Simulation summary

PBE gives Ta2NbMoC4 (Cm, no. 8) (+1.6% biaxial strain in the (001) plane) a longest C bond length in the first coordination shell of 2.308 angstrom and a lattice strain perpendicular to the (001) planes of -0.881 %.
r2SCAN+D3(BJ) gives BiSb3Se3Te3 (R3m) an average volume per atom of 30.3 Å³/atom.
PBEsol gives wurtzite ZnS (started as wurtzite) a minimum optical phonon frequency ω_min at the Γ point (imaginary modes negative) of 69.10 1/cm, a direction-averaged optical dielectric constant of 6.021, an isotropically averaged refractive index n(λ → ∞) of 2.454 and a refractive index difference n_e − n_o of 0.026. In experiments on ZnS (cubic, F-43m), the refractive index is 2.35 (at 633 nm, bulk, mean index). In experiments on ZnS (phase not stated), the electronic permittivity is 5.13 (single crystal, square of refractive index extrapolated to long wavelength, prism refraction). In experiments on ZnS (wurtzite, P63mc), the size of the birefringence is 0.004 (single crystal, at 1400 nm).
PBEsol predicts that KNaGeF6 (F-43m, no. 216) (-0.5% biaxial strain in the (001) plane) has a minimum optical phonon frequency ω_min at the Γ point (imaginary modes negative) of -41.85 1/cm.
PBE predicts that hcp Zr has a lattice parameter a of 3.234 angstrom, a lattice parameter c of 5.175 angstrom, a ρ_calc of 6.463 g/cm3, a mean NN distance of 3.191 angstrom and a shortest Zr–X distance (X any atom) of 3.191 angstrom. Experimentally, it has a = 3.232, c = 5.147 Å (alpha, close-packed hexagonal) and a density of 6506 kg/m³ (hcp).
PBEsol predicts that Ruddlesden-Popper Sr2ZrO4 (I4/mmm) (-0.8% uniaxial strain along [001]) has an average volume per atom of 15.1 Å³/atom.
PBE predicts that Al2PAs (P3m1, no. 156) (+2.4% shear strain between [0001] and [1-100]) has a theoretical band gap of 1.70 eV.
PBEsol gives AlBN2 (R3m) (at 5 GPa) (remark: without LO-TO splitting) a highest phonon wavenumber at q = 0 (without LO–TO splitting) of 1039 1/cm.